Calculated properties

Compound, Symmetry, System, Theory, Density of states within about 0.2 eV of the Fermi level [states/eV per atom]
AgCu5(010) surface, #38, film 7.9 angstroms in thickness, r²SCAN+D3(BJ), 0.335